Simulation summary

DFT (r2SCAN) run on amorphous InGaZnO4 (a-InGaZnO4), O atom (bonded to 2 In and 1 Ga; 3.01 Å from the defect) at an O vacancy holding two H (charge 0; as two H on metals; the missing O was bonded to 3 In and 1 Zn; nearest metals In at 1.8 Å, Zn at 2.0 Å, In at 2.2 Å, In at 2.6 Å and Ga at 3.5 Å) (remark: not checked against measurements; a learned potential made the glass; includes a lasting rearrangement of the glass; with the core hole its sign may differ) finished: O 1s binding energy shift without final-state effects, relative to the O average in the defect-free film = -0.31 eV, change in the atom's initial-state O 1s binding energy on introducing the defect = 0.08 eV